A substitutional copper dopant in bcc iron (Im-3m) was studied in RPBE (remark: this method missed its lab check), where its relaxation volume equals 3.4 Å³, its slope of the formation energy with tensile biaxial strain in the (110) plane equals -42 meV/% and its slope of the formation energy with tensile strain under uniaxial stress along [100] equals -11 meV/%.
Within LDA, perovskite SrTiO3:La,Sc (1 La_Sr + 1 Sc_Ti per 8 f.u.) (one quasi-random cell, stress-free, space group R3, pseudocubic axes a ≤ b ≤ c, single domain at 0 K and fixed strain) (remark: the same calculation in r2SCAN+rVV10 missed its lab check; a very soft mode makes the permittivity uncertain along one axis; the cell is polar, so this may be a frozen ferroelectric's response; its symmetry isn't settled; omits the quantum motion that keeps real SrTiO3 non-polar) is found to have a mean static permittivity of 143, a static permittivity along a of 143, a static permittivity along b of 143 and a static permittivity along c of 143.
The 10 O atoms (those within 4 Å of the defect) at an O vacancy holding one H (charge -1; as H on metal; the missing O was bonded to 4 Zn; nearest metals Zn at 1.7 Å, Zn at 2.1 Å, Zn at 2.2 Å, Zn at 2.7 Å and Ga at 3.1 Å) in amorphous gallium zinc oxide with an atomic Ga:Zn ratio of 1:5 was studied in r2SCAN (remark: not checked against measurements; a learned potential made the glass; it may ionize in a larger cell; metals trap two of the electrons, and in HSE06 such forms are almost never as stable as charge +1; without the cell's charged background, about 0.2 eV higher per unit of positive charge), where its mean initial-state O 1s binding-energy shift (relative to the same atoms without the defect) equals -0.14 eV.
A Zn atom (bonded to 4 O at 1.91 to 2.05 Å) in amorphous Ga-Zn oxide (Ga:Zn = 1:2) (defect-free, quenched sample 2) was studied in HSE06 on r2SCAN geometries (remark: such values missed their lab check; a learned potential made the glass), where its quadrupole coupling C_Q of ⁶⁷Zn equals -24.1 MHz.
Si–O bond cleavage in the silicon oxynitride cluster model Si(NHSiH3)(OSiH3)(OH)-OSiH3 by H3PO4 in aqueous solution (3 additional explicit water molecules, 1 M etchant, associative mechanism) was studied in LC-ωPBE-D3(BJ)/SMD//B3LYP-D4 (remark: this method missed its lab check; no saddle was found, so a constrained structure stands in for it), where its Gibbs energy of the first transition state relative to the separated reactants (Si-O forms, 25 °C) equals 51.6 kJ/mol.
Within PBE0-D3(BJ)//ωB97X-D3(BJ), the gas-phase reaction e + TaH2Cl2 → TaH2Cl + Cl⁺ + 2e (remark: not checked against measurements) is found to have a thermochemical threshold energy at 0 K of 17.96 eV.
Within HISS, a phosphorus-on-silicon substitution in hafnon (hafnium orthosilicate) (net magnetization 0 μB (q = -1), 1 μB (q = -2)) (remark: it has rearranged away from the named sites; one charge is never the lowest (negative U)) is found to have a mass-weighted displacement ΔQ between the charge states (-1/-2) of 3.82 amu^½ Å and a largest displacement of an atom between the charge states (-1/-2) of 0.45 Å.
Within PW6B95-D3(BJ)//ωB97X-D3(BJ), the gas-phase reaction CH3CH2OH + cyclo[OSiH2OSiH2] → CH3CH2OSiH2OSiH2OH (second reactant: a molecular model of a siloxane ring of two Si; surface modeled: silica) (remark: not checked against measurements) is found to have a reaction enthalpy at 298 K of -124.1 kJ/mol.
Within B2GP-PLYP-D3(BJ)//ωB97X-D3(BJ), electron attachment to an isolated HONO molecule with dissociation into neutral NO and the OH⁻ anion (parent molecule: nitrous acid) (remark: not checked against measurements) is found to have a thermochemical threshold energy at 0 K of 0.18 eV.
Mo(CO)6 adsorbed on a full inhibitor layer of 2,2,6,6-tetramethyl-3,5-heptanedione (enol) (bound by Hthd → C11H19O2* + ½ H2; 1.3 per nm²) on bare tungsten(110) (supercell area of 1.48 nm²) was studied in r2SCAN+rVV10 (remark: it binds more strongly between the inhibitors; its electronic state is in doubt), where its shortest distance from the molecule's O to the surface's W equals 3.39 Å, its height of the precursor's Mo above the undisturbed layer's top heavy atom equals 2.0 Å and its net Bader charge of the adsorbed molecule equals -0.05 e.
Within RPBE at r2SCAN's lattice, a vacancy–carbon defect pair (V_O–C_Si) in quartz (silicon dioxide) (P3221) (charge -2, C1 symmetry, local vibrational mode: the only one, mostly of atoms other than the defect's C, in a phonon gap) (remark: its lab check passed, but had no case like this; the structure may be metastable in r2SCAN) is found to have a harmonic wavenumber of 929 cm-1.
A Cl atom (in C3H7Cl2Si; bonded to Si; accepting an H bond from O) of reacted Si(nPr)Cl3 (split into C3H7Cl2Si (on Hf and O) and Cl (on Hf)) on hydroxylated m-HfO2(-111) slab with 2.3 singly coordinated and 2.3 bridge-bonded OH groups per nm² of surface (at a coverage of 0.76/nm²) was studied in r2SCAN+rVV10 (remark: other products may be lower), where its bond length Cl-Si equals 2.08 Å, its hydrogen-bond length from H to its acceptor (accepted from O) equals 2.41 Å and its height above the adsorbate-free surface's top heavy atom equals 2.3 Å.
Within PBEsol + Boltzmann transport with a constant relaxation time, nickel antimony sulfide (NiSbS) (P213) (relaxed using the r2SCAN functional) (remark: the same calculation in r2SCAN missed its lab check on Hall coefficients for a constant mean free path; the mean Hall coefficient's sign depends on the scattering that is assumed; may not be converged) is found to have an ordinary weak-field Hall coefficient at 295 K (negative if electron-like) of -8.27 ×10⁻¹⁰ m³/C.
the reaction Ru(cymene)(chd)* → Ru(cyclo[C(CH(CH3)2)CHCHC(CH2)CHCH])(chd)* + H* on Ru(0001) precovered with 0.6 cymene per nm² (1.59 nm² cell, chd: 1,3-cyclohexadiene, cymene: p-cymene) was studied in harmonic transition-state theory on r2SCAN+rVV10//rev-vdW-DF2 (remark: the same calculation in rev-vdW-DF2 missed its lab check on clean surfaces' barriers; may be too fast, as any rise to the separated fragments isn't counted), where its log10 of the forward rate constant in s⁻¹ (200 °C) equals 8.7, its log10 of the forward rate constant in s⁻¹ (300 °C) equals 9.4 and its log10 of the forward rate constant in s⁻¹ (400 °C) equals 10.0.
Within r2SCAN-D4/SMD//B3LYP-D4, the Si(NH2)2F-NHSiH3 + H3O⁺ acid hydrolysis reaction in water (Si–N cleavage, silicon nitride cluster model) (2 additional explicit water molecules, 1 M etchant, associative mechanism) (remark: this method missed its lab check; the change with temperature is unreliable; probably overstates the barrier, as another protonated group would leave first; another path, with a much lower barrier, may be taken instead; ωB97M-V's Si-N barriers are far below those from measured etch rates) is found to have a log10 of the Eyring rate per bond in s⁻¹ (80 °C, 1 mol/L of etchant) of 8.0 and a log10 of the Eyring rate per bond in s⁻¹ (160 °C, 1 mol/L of etchant) of 8.5.
Within HSE06 on r2SCAN+rVV10 geometries, In-doped rocksalt Al0.75Sc0.25N with 12.5% of the cation sites substituted (zero stress, one Al30Sc12In6N48 special quasirandom structure (SQS)) (remark: the same calculation in r2SCAN+rVV10 missed its lab check) is found to have an energy relative to the wurtzite phase of 251.6 meV per formula unit.
Within r2SCAN + SOC, lanthanum nickel iodide (La2Ni2I) (P-6m2) (relaxed using the r2SCAN functional) (remark: without dispersion, so weakly bound layers or chains may lie too far apart) is found to have a mean Fermi velocity of 2.59 ×10⁵ m/s.
B trapped at a vacancy in platinum (Pt) (Fm-3m) was studied in PBEsol on rescaled r2SCAN geometries (remark: not checked against measurements; run without spin, though r2SCAN would give the crystal moments), where its log10 of the vacancies per host atom needed to trap half of the B (100 °C) equals -4.2, its log10 of the vacancies per host atom needed to trap half of the B (400 °C) equals -2.8 and its log10 of the vacancies per host atom needed to trap half of the B (800 °C) equals -2.1.
gaseous RuH2F⁺ (quintet, rearranged, cation of: fluorodihydridoruthenium) was studied in PBE0-D3(BJ)//ωB97X-D3(BJ) (remark: the singlet is spin-contaminated, so the true gap may differ much), where its electronic energy of the singlet relative to the quintet equals 0.63 eV.
HCN* ⟶ CN* + H* at the Si-terminated (011) facet of PtSi (lattice constants b < a < c) was studied in r2SCAN+rVV10//rev-vdW-DF2 (remark: the same calculation in rev-vdW-DF2 missed its lab check; the saddle is mainly another motion than the bond's breaking), where its activation barrier from the adsorbed reactant equals 0.91 eV and its energy of the transition state relative to the gas-phase reactant equals -0.49 eV.
Within ωB97X-D3(BJ), the gas-phase protolysis Al(CH3CH(CH3)O)(CH3)2 + HCOOH → Al(CH3CH(CH3)O)(HCOO)(CH3) + CH4 is found to have a Al-O distance (new bond in the first product) of 1.93 Å, a Al-O Mayer bond order (new bond in the first product) of 1.20, a Hirshfeld charge on the Al in the first product of 0.59 e, a H-C distance (new bond in the second product) of 1.10 Å and a H-C Mayer bond order (new bond in the second product) of 1.00.
fcc Cu(110) under a thin melt-quenched SiC layer (layer of 44 atoms per nm², mean of 2 samples, 108 Å² surface cell) was studied in r2SCAN (remark: not checked against measurements; a learned potential made the layer), where its fraction of reflected electrons that keep their in-plane wavevector equals 0.15 and its fraction of electrons reflected into another band equals 0.00.
An oxygen–nitrogen defect pair (O_i–N_i) in silicon (Si) (charge +1, Cs symmetry, local vibrational mode: the highest of 6) was studied in RPBE at r2SCAN's lattice, where its harmonic wavenumber (64-site cell, one k-point) equals 981 cm-1.
Within r2SCAN ΔSCF on r2SCAN+rVV10 geometries, a C atom (in C2H6Si; bonded to 3 H and Si; one of 2 alike) of reacted SiMe2Cl2 (split into C2H6Si (on Ru) and 2 × Cl (on Al and Ru)) on bare RuAl(110) (coverage 1.00 per nm²) (remark: not checked against measurements; other products may be lower) is found to have a core-level C 1s binding-energy shift (relative to C bonded to 3 H and Si in gaseous SiMe2Cl2, after adding the adsorbate-free surface's work function) of -2.34 eV, an initial-state part of the C 1s shift (relative to C bonded to 3 H and Si in gaseous SiMe2Cl2, after adding the adsorbate-free surface's work function) of -0.08 eV and a final-state (screening) part of the C 1s shift (relative to C bonded to 3 H and Si in gaseous SiMe2Cl2, after adding the adsorbate-free surface's work function) of -2.26 eV.
Within r2SCAN, an O atom (bonded to 1 In, 2 Ga and 1 Zn at 1.92 to 2.25 Å) in InGaZnO4 quenched into the amorphous state at 3 K ps⁻¹ (quenched structure 8, no defects) (remark: such values missed their lab check; a learned potential made the glass) is found to have a quadrupole coupling C_Q of ¹⁷O of -1.73 MHz and a field-gradient asymmetry η of 0.61.
An ordered monolayer of the carboxylic acid C5H10O2 (R-COOH → RCOO* + ½ H2, R = butyl) on (111) face of bare gold (3.92 molecules per square nanometre, with 2 in the computational cell) was studied in r2SCAN+rVV10 on rev-vdW-DF2 geometries (remark: this kind of calculation missed its lab check; such changes were mostly too negative; without the herringbone reconstruction), where its change in work function on coating equals -0.58 eV.
Within CCSD(T)//ωB97X-D3(BJ), H⁻ production by DEA to gas-phase N2H with N2 as the neutral fragment (parent molecule: diazenyl radical) (remark: not checked against measurements; the neutral has a lower form) is found to have a thermochemical threshold energy at 0 K of -1.12 eV.
Within PBE0-D3(BJ)//ωB97X-D3(BJ), the gas-phase dissociative electron attachment e⁻ + TiH(NHMe)3 → Ti(NHMe)3 + H⁻ (remark: not checked against measurements) is found to have a thermochemical threshold energy at 0 K of 2.02 eV.
Within rev-vdW-DF2//r2SCAN+rVV10, ZnEt2 adsorbed on bare GaN(10-10) (coverage 0.55 per nm², reacted: split into ZnC2H5 (on N) and C2H5 (on Ga), 1 Zn-C bond opened) (remark: not checked against measurements; other products may be lower) is found to have a reactive adsorption energy from the gas (negative if exothermic) of -2.46 eV.
Within HSE06 on r2SCAN geometries, an O atom (bonded to 2 In, 1 Ga and 1 Zn; 2.68 Å from the defect) at interstitial H (charge -1; as H on metal; nearest metals Zn at 1.8 Å, In at 1.9 Å, Zn at 2.5 Å, In at 2.7 Å and Ga at 3.3 Å) in amorphous In-Ga-Zn oxide (In:Ga:Zn = 3:1:2) (remark: such values missed their lab check; a learned potential made the glass; usually not the lowest form at this charge; includes a lasting rearrangement of the glass) is found to have a quadrupole coupling C_Q of ¹⁷O of -2.96 MHz.
Within r2SCAN, a hydrogen–vacancy defect pair (H_i–V_Al) in aluminum nitride (AlN) (lowest formation energy configuration for each q) (remark: not checked against measurements) is found to have a lowest principal value of the elastic dipole (positive if it expands the crystal) (charge -2, Fermi level at the valence band top) of -7.7 eV, a middle principal value of the elastic dipole (positive if it expands the crystal) (charge -2, Fermi level at the valence band top) of 12.8 eV and a highest principal value of the elastic dipole (positive if it expands the crystal) (charge -2, Fermi level at the valence band top) of 14.2 eV.
a wurtzite AlN(0001) capacitor with short-circuited Pt(110) electrodes (8 cation layers, fcc platinum pseudomorphic to the film, single ferroelectric domain, abrupt junctions) was studied in r2SCAN+rVV10 (remark: this method missed its lab check; an electrode reconstructed; includes any change in the interface's bonding), where its change in the electron barrier on polarization switching (pointing away from the electrode minus toward it) equals 0.15 eV, its change in the electron barrier on polarization switching (pointing away from the electrode minus toward it, scaled to a thick film) equals 0.15 eV and its effective screening length equals 0.005 Å.